{"formula": "ZnGaSnSb3", "sg": "Imm2, #44", "case": "T = 600 K", "xc": "r2SCAN+rVV10", "lattice thermal conductivity [W/(m K)]": 5.4, "isotopically pure lattice thermal conductivity [W/(m K)]": 5.4, "lattice thermal conductivity in 100 nm grains [W/(m K)]": 3.1, "lattice thermal diffusivity [mm²/s]": 4.0, "isochoric heat capacity [MJ/(m³ K)]": 1.35, "heat capacity weighted anharmonic linewidth percent of frequency": 2.0}
{"formula": "Sr2V2O7", "sg": "C2/m, #12", "xc": "r²SCAN", "energy above hull [meV/atom]": 26, "cohesive energy [eV/atom]": 5.99, "density [g/cm³]": 3.57}
{"formula": "Cu3NbSe3S", "sg": "R3m, #160", "case": "electron transport", "xc": "HSE06+SOC", "highest power factor over relaxation time (300 K) [×10¹⁰ W/(m K² s)]": 14, "highest power factor over relaxation time (600 K) [×10¹⁰ W/(m K² s)]": 33, "highest power factor over relaxation time (900 K) [×10¹⁰ W/(m K² s)]": 44}
{"formula": "ScAlO3 perovskite", "sg": "Pnma", "xc": "r²SCAN", "rms displacement along one axis (O, 0 K) [pm]": 5.0, "rms displacement along one axis (O, 300 K) [pm]": 6.4, "rms displacement along one axis (Al, 0 K) [pm]": 4.1, "rms displacement along one axis (Al, 300 K) [pm]": 5.5, "rms displacement along one axis (Sc, 0 K) [pm]": 4.0, "rms displacement along one axis (Sc, 300 K) [pm]": 6.1}
{"formula": "γ-eucryptite (LiAlSiO4)", "xc": "r²SCAN", "remark": "signs depend on the cell's orientation", "electrons' part of the Pockels coefficient (r33) [pm/V]": 0.15, "electrons' part of the Pockels coefficient (r13) [pm/V]": -0.08, "electrons' part of the Pockels coefficient (r31) [pm/V]": 0.08, "electrons' part of the Pockels coefficient (r51) [pm/V]": -0.08, "electrons' part of the Pockels coefficient (r62) [pm/V]": 0.05, "electrons' part of the Pockels coefficient (r53) [pm/V]": 0.08}
{"formula": "Tb3ONSe2", "sg": "C2/m, #12", "xc": "r²SCAN", "rms displacement along one axis at 0 K (Tb) [Å]": 0.032, "rms displacement along one axis at 0 K (O) [Å]": 0.054, "rms displacement along one axis at 0 K (N) [Å]": 0.054, "rms displacement along one axis at 0 K (Se) [Å]": 0.042}
{"formula": "Al2Ge2O7", "sg": "C2/c, #15", "xc": "r²SCAN", "static permittivity": 7.4}
{"formula": "Sr3CaNi2W2O12", "sg": "P1", "xc": "r2SCAN+U and HSE06", "highest polar longitudinal frequency [cm-1]": 843}
{"formula": "zircon-type LuAsO4", "case": "T = 600 K", "xc": "r²SCAN", "lattice thermal conductivity [W/(m K)]": 5.2, "isotopically pure lattice thermal conductivity [W/(m K)]": 5.2, "lattice thermal conductivity in 100 nm grains [W/(m K)]": 3.9, "lattice thermal diffusivity [mm²/s]": 1.7, "isochoric heat capacity [MJ/(m³ K)]": 2.98, "heat capacity weighted anharmonic linewidth percent of frequency": 3.0}
{"formula": "Tl2CeBr5", "sg": "Pnma, #62", "xc": "r2SCAN+U", "energy of formation [eV per atom]": -1.65}
{"formula": "bertrandite (Be4Si2O7(OH)2)", "case": "electron transport", "xc": "HSE06+SOC", "Seebeck coefficient at 600 K (doping 1e+18 per cm³) [μV/K]": -499, "Seebeck coefficient at 600 K (doping 1e+19 per cm³) [μV/K]": -304, "Seebeck coefficient at 600 K (doping 1e+20 per cm³) [μV/K]": -128}
{"formula": "SrB2Se6", "sg": "Cmc21, #36", "xc": "r2SCAN+rVV10", "volume [Å³ per atom]": 24.5}